crystal & space group & functional & C$_{44}$ [GPa] & Hill-averaged Poisson ratio & speed of sound (longitudinal, polycrystalline) [km/s] & S-wave velocity of the polycrystalline material [km/s] & Debye temperature from elastic constants [K] \\
\hline
La$_2$SSe$_2$ & P$\bar{6}$m2 & MACE-MPA-0 (machine-learned potential) & 7.27 & 0.376 & 3.873 & 1.724 & 177.3 \\
CoRu3Si8 & R-3m & PET-OMat-S (machine-learned potential) & 60.39 & 0.395 & 6.232 & 2.594 & 357.0 \\